Calculated properties

Compound; Symmetry; Case; Method; Ga's donor level below the conduction-band bottom, by HSE06 [eV]; Defect's deepest level by HSE06, from the nearer band edge [eV]
Zn3WN4; P63mc, #186; Ga dopant on a Zn site; the study of a defect in HSE06 (on r²SCAN's structures); 0.46; 0.46